Calculated properties

According to MACE-MPA-0 (machine-learned potential), K2AgAuTe2 in P-6m2 has a volume of 33.4 A^3/atom.
At the r2SCAN+rVV10 level, LaIrCu in Imma shows a volume of 18.1 A^3/atom.